Calculated properties

At the DFT-PBEsol level, CaMg3H8 (space group Immm) shows a B0 of 47 GPa.
According to DFT-PBE, Hg3Zn3Se3TeS2 (space group P31m) has a B0 of 48 GPa.
According to PET-MAD-S 1.6+D3(BJ) (machine-learned potential), Bi4S4Br3Cl (space group Pm) has a B0 of 23 GPa.
At the MACE-MPA-0 (machine-learned potential) level, Ge3Sn2SiN8 (space group Pm) shows a B0 of 160 GPa.
At the PET-OMat-S (machine-learned potential) level, MnNiS2 (space group R-3m) shows a B0 of 83 GPa.
At the DFT (LDA) level, ScLaBiAlO6 (space group R3) shows a B0 of 160 GPa.
According to DFT-PBEsol, Al6Sb5As (space group P31m) has a B0 of 56 GPa.
According to PET-MAD-S 1.6 (machine-learned potential), Li8PNH2 (space group I-4) has a B0 of 34 GPa.
According to PET-OMat-S (machine-learned potential), NiPtAs4 (space group P21/c) has a B0 of 125 GPa.
At the DFT-PBEsol level, BaCa2F6 (space group P-3m1) shows a B0 of 74 GPa.
At the MACE-MPA-0 (machine-learned potential) level, CdZnSn2O6 (space group R3) shows a B0 of 129 GPa.
At the Stillinger-Weber (force field) level, Cd2Hg2SeTe3 (space group P3m1) shows a B0 of 44 GPa.